Simulation summary

DFT-PBEsol run on BiGaO3 (space group Imma) finished: volume = 11.7 Å³/atom
DFT-PBEsol run on AuCuPt4Sn2 (space group Amm2, #38) finished: density = 16.44 g/cm³, mean distance to the nearest neighbour = 2.748 Å, lattice constant a = 4.677 Å, lattice constant b = 5.679 Å, lattice constant c = 9.719 Å, mean distance from the Pt site to its 12 nearest neighbours = 2.842 Å